crystal & space group & system & method & remark & result \\
\hline
monoclinic HfO2 & P21/c & interstitial Cu, net spin 0 μB at charge +3 and 1 μB at charge +2 & DFT-r2SCAN & such values missed their lab check & emission width at 0 K (electron capture at charge +3) 0.54 eV \\
monoclinic ZrO$_{2}$(-111), hydroxylated (4.5 bridging OH per nm²) & - & HfCl4 adsorbed on a full inhibitor layer of butylphosphonic acid (bound by BuPO3H2 + OH* → PC4H10O3* + H2O; 4.5 per nm²), 1.33 nm² of surface per supercell & transition-state theory on ωB97M-V//r²SCAN+rVV10 & not checked against measurements; the reference layer relaxed to a lower form; with estimated vibrations & Arrhenius activation energy of molecular desorption (250 °C) 1.58 eV; log10 of the rate constant of molecular desorption in s⁻¹ (150 °C) -1.6; log10 of the rate constant of molecular desorption in s⁻¹ (250 °C) 2.0; log10 of the rate constant of molecular desorption in s⁻¹ (350 °C) 4.5 \\
zinc-blende AlP & F-43m & Ga on Al's site, neutral & HSE06 (partly with r²SCAN force constants) + T-matrix and Boltzmann transport & the same calculation in r2SCAN missed its lab check & threshold defect concentration (lowering the lattice thermal conductivity at 300 K by 10%) 1.1e+19 cm⁻³; threshold defect concentration (lowering the lattice thermal conductivity at 300 K by 50%) 1.7e+20 cm⁻³ \\
gas-phase ion-pair formation e⁻ + C5F10O → (CF3)2CFCO⁻ (as loosely held pieces) + CF3⁺ + e⁻ & - & parent molecule: perfluoro(3-methyl-2-butanone) & ωB97M-V//ωB97X-D3(BJ) & not checked against measurements & thermochemical threshold energy at 0 K 9.78 eV \\
isolated Ti adatom on the bare GaN(10-10) surface & - & - & transition-state theory on r²SCAN+rVV10 & this method missed its lab check on barriers; the adatom is metastable, as it's lower once it enters or rearranges the surface; assumes that the spin changes freely along the path & rate per path of hopping in the second easiest direction (25 °C) 2.9e-33 s⁻¹; rate per path of hopping in the second easiest direction (100 °C) 4.9e-24 s⁻¹; rate per path of hopping in the second easiest direction (250 °C) 1.7e-13 s⁻¹; rate per path of hopping in the second easiest direction (400 °C) 1.1e-07 s⁻¹ \\
a-In-Ga-O (cation ratio In:Ga = 3:1) & - & O atom (bonded to 2 In and 1 Ga at 1.82 to 2.18 Å), defect-free, melt-quenched sample 3 & DFT-r2SCAN & such values missed their lab check; a learned potential made the glass & quadrupole coupling C_Q of ¹⁷O 4.14 MHz; field-gradient asymmetry η 0.54 \\
GaP & - & Ga vacancy (V$_\text{Ga}$), charge -1, spin 1, about C3v symmetry, nucleus: Ga with 4 P at 2.36 to 2.37 Å, 4.58 Å from the atom with the most spin, mean of 6 alike & DFT-HSE06 & - & net spin on the atom (in its Voronoi cell) -0.001 electrons; net s spin on the atom (in its PAW sphere) -0.001 electrons; net p spin on the atom (in its PAW sphere) -0.002 electrons; net d spin on the atom (in its PAW sphere) 0.001 electrons \\
trisilylamine adsorbed on bare amorphous InGaZnO4 & - & adsorbed as the whole molecule, 0.86 per square nanometre & HSE06-D3//r²SCAN+rVV10 & not checked against measurements; one small patch, and a learned potential made the glass; at best metastable, as a reacted form is lower in r2SCAN+rVV10 & adsorption energy (negative if bound) -2.01 eV \\
bare RuAl(110) & - & surface Al atom (bonded to 6 Ru and 3 Al, and to S of the adsorbate; level with the adsorbate-free surface's top heavy atom) beside reacted COS (split into CO (on Ru) and S (on Al and Ru)), coverage 1.00 per nm² & PBEsol ΔSCF on r²SCAN+rVV10 geometries & its lab check passed, but had no case like this; other products may be lower & core-level Al 2p3/2 binding-energy shift (relative to the substrate's own line) 0.68 eV \\
clean (0001) surface of ruthenium & - & reaction Ru(EtCp)(NC4H4) → C11H12NRu* + H* (by C-H scission; Ru(EtCp)(NC4H4) = (ethylcyclopentadienyl)(pyrrolyl)ruthenium) at a full inhibitor layer of butanethiol (bound by BuSH → C4H9S* + ½ H2; 5.7 per nm²), at a gas pressure of 10 Pa, in a 1.57 nm² simulation cell & transition-state theory on r²SCAN+rVV10 & not checked against measurements; from a constrained structure, not a true saddle; the inhibitors move aside, over an unknown barrier; with estimated vibrations & Arrhenius activation energy of the reaction from the adsorbed state (250 °C) 5.10 eV; log10 of the prefactor of the reaction from the adsorbed state in s⁻¹ (250 °C) 12.6; log10 of the rate constant of the reaction from the adsorbed state in s⁻¹ (250 °C) -36.5; log10 of the reaction probability per collision (250 °C) -50.6 \\
gaseous SiMe2(OiPr) & - & name: isopropoxodimethylsilicon & r²SCAN-D4//ωB97X-D3(BJ) & not checked against measurements & vertical ionization energy 7.09 eV; adiabatic ionization energy 5.91 eV; vertical electron affinity 0.20 eV; adiabatic electron affinity 0.82 eV; anion vertical detachment energy 1.44 eV \\
WC & P-6m2, no. 187 & Mo in solid solution, chemical-potential range limited by precipitation of the pure elements or by vacancies forming spontaneously, without other compounds as competing phases & DFT-r2SCAN & this method missed its lab check & equilibrium activation energy of diffusion by W vacancies, from its most stable site (W-rich) 10.43 eV; equilibrium activation energy of diffusion by W vacancies, from its most stable site (C-rich) 9.97 eV \\
GaAs & - & As on the Ga site (As$_\text{Ga}$), total spin moment of 0 μB in the +2 charge state and 1 μB in the +1 charge state & HSE06 + one-dimensional multiphonon theory & from an extrapolated curve; other routes probably dominate; such values missed their lab check badly, and real capture can be far faster & direct multiphonon capture cross-section at 300 K (electron capture at charge +2) 6.6e-22 cm²; direct multiphonon capture cross-section at 150 K (electron capture at charge +2) 1.2e-24 cm²; direct multiphonon capture cross-section at 450 K (electron capture at charge +2) 4e-20 cm²; direct multiphonon capture coefficient at 300 K (electron capture at charge +2) 3.2e-14 cm³/s; activation energy of the capture cross-section near 300 K (electron capture at charge +2) 0.26 eV \\
the gas-phase dissociation GeS2⁺ → GeS + S⁺ & - & - & ωB97M-V//ωB97X-D3(BJ) & not checked against measurements & dissociation energy at 0 K 3.00 eV \\
W & Im-3m & free-standing 4.04 nm thick (110) film, 18 atomic layers & DFT-r2SCAN & this method missed its lab check on elements' work functions & work function 4.86 eV \\
gaseous ZrCl4(OMe2) & - & name: tetrachloro(dimethyl ether)zirconium & ωB97M-V without VV10//ωB97X-D3(BJ) & - & dipole moment 5.67 D \\
Nb & Im-3m, no. 229 & migration of a substitutional In impurity atom into a neighboring V_Nb, jump vector (0.5, 0.5, 0.5) in fractional coordinates, jump length 2.86 Å & LAK + a wind-force scattering model & the same calculation in r2SCAN missed its lab check; its sign is often wrong in transition metals & electron-wind coefficient K, the wind's effective charge times the resistivity (negative if pushed along the electron flow) (current along the jump) 75 μΩ cm \\
amorphous Si3N4 with 4.3 NH2 and 4.3 NH per nm² & - & (dimethylamino)dimethyl(octyl)silane adsorbed, 2.33 nm² cell, gas at 10 Pa & transition-state theory on HSE06-D3(BJ)//r²SCAN+rVV10 & not checked against measurements; one patch of a glass that a learned potential made; the slab has a lower form & log10 of the equilibrium fractional coverage by the intact molecule, ignoring reactions (250 °C) -5.1 \\
aqueous [SnF3(OH)3]²⁻ & - & octahedral, singlet & ωB97M-V/SMD//B3LYP-D4 with no outer waters & - & intrinsic atomic orbital charge on Sn 2.01 e; mean intrinsic atomic orbital charge per F ligand -0.72 e; mean intrinsic atomic orbital charge per hydroxide ligand -0.62 e; intrinsic atomic orbital charge on the most positive H 0.380 e \\
TiO$_{2}$ in the rutile structure with Al on 2 of the Ti sites and 1 O site left vacant in 8 formula units & - & film orientation: (101), biaxial strain: -2%, space group: P1, configuration: lowest in energy found & r²SCAN+rVV10 & not checked against measurements & mean bond length of Al 1.859 Å; shortest bond of Al 1.781 Å; effective coordination number of Al 5.5; largest displacement of Al from its ideal site 0.29 Å; mean bond length of Ti 1.917 Å; shortest bond of Ti 1.747 Å \\
a-In-Zn-O (cation ratio In:Zn = 5:1) & - & O atom (bonded to 3 In and 1 Zn; 3.83 Å from the defect) at interstitial H (charge +1; as a hydroxyl; nearest metals In at 2.6 Å, In at 2.7 Å, In at 2.9 Å, In at 3.0 Å and In at 3.2 Å) & DFT-r2SCAN & such values missed their lab check; a learned potential made the glass & quadrupole coupling C_Q of ¹⁷O 2.24 MHz; field-gradient asymmetry η 0.84 \\
Si & Fd-3m, no. 227 & fully relaxed (110)[001] shear deformation & DFT-PBEsol & not checked against measurements & engineering shear strain at the peak stress 28 % \\
Ge_Si in CoSi(100) (Co/Si-terminated, site depth 0.6 Å) & - & - & rev-vdW-DF2 & this method missed its lab check on pure metals & segregation energy (from the like site 4.4 Å deep, negative if this site is favored) -0.45 eV \\
one W adatom at the triangular-microfaceted B step of the Rh(111) surface & - & - & transition-state theory on PBEsol & the same calculation in r2SCAN+rVV10 missed its lab check on barriers; the adatom is metastable, as it's lower once it enters or rearranges the surface; the prefactor is assumed, and may be tenfold off; only a scale, as the barrier is under 3 kT & rate per path of descending the step by exchange (25 °C) 2.5e+11 s⁻¹; rate per path of descending the step by exchange (100 °C) 4e+11 s⁻¹; rate per path of descending the step by exchange (250 °C) 7e+11 s⁻¹; rate per path of descending the step by exchange (400 °C) 9.5e+11 s⁻¹ \\